Computed values

bcc Mo(100) surface with one Cl adatom per surface cell, surface area per cell: 159 Å² by r2SCAN meta-GGA (remark: not checked against measurements; the bare face reconstructs in this cell) -> k∥-conserving fraction of electron reflection 0.77, fraction of electrons reflected into a different band 0.39
hcp Ru(11-20) with one adsorbed Si atom per cell, 80 Å² surface cell by r2SCAN meta-GGA (remark: not checked against measurements) -> k∥-conserving fraction of electron reflection 0.65, fraction of electrons reflected into a different band 0.49